neutral Ne atom interacting with a neutral Cr atom in vacuum, lowest state found, E(AB) − E(A) − E(B); scalar-relativistic ωB97M-V (remark: not checked against measurements); interaction energy (0.9 Å apart) 70.75 eV; interaction energy (1 Å apart) 47.31 eV; interaction energy (1.1 Å apart) 30.19 eV; interaction energy (1.2 Å apart) 18.99 eV; interaction energy (1.3 Å apart) 11.90 eV; interaction energy (1.4 Å apart) 7.498 eV
neutral He atom interacting with a neutral Pt atom in vacuum, lowest state found, E(AB) − E(A) − E(B); scalar-relativistic Hartree-Fock (remark: not checked against measurements; lacks spin-orbit coupling, which matters here); interaction energy (2 Å apart) 0.510 eV; interaction energy (2.2 Å apart) 0.328 eV; interaction energy (2.4 Å apart) 0.214 eV; interaction energy (2.6 Å apart) 0.139 eV